amorphous GeSe, reaction Ge-Se + CH3OH → Ge-OCH3 + H-Se of one molecule with one Ge-Se bond, at one 2.4 Å bond picked as typical, with the attacked Ge bonded to 2 Se and 2 Ge, and the leaving Se to 2 Ge at an angle of 96° to the bond | r²SCAN+rVV10 (remark: this method missed its lab check on reaction energies; a learned potential made the glass; the search may have missed a lower form) | reaction free energy (25 °C, 1 bar of each gas): 1.65 eV | reaction free energy (400 °C, 1 bar of each gas): 2.26 eV | reaction free energy (900 °C, 1 bar of each gas): 3.02 eV